Formula	Case	Method	Remark	O-Ta bond length (min) [Å]	Longest O–Ta bond [Å]
OH-terminated amorphous Ta2O5 (4.7 OH nm⁻²)	surface O atom (bonded to 2 Ta; 2.0 Å below the adsorbate-free surface's top heavy atom) beside the adsorbed product of the step O-Zr(C5H5)(NMe2)2* + H2O → O-Zr(C5H5)(NMe2)(OH)* + HNMe2 (earlier: ZrCp(NMe2)3 binds at O-H and loses NMe2 as HNMe2), surface coverage 0.79 nm⁻²	r2SCAN+rVV10	one small patch, and a learned potential made the glass; the surface is metastable, as it has a lower form; the product may have lower forms	1.90	1.94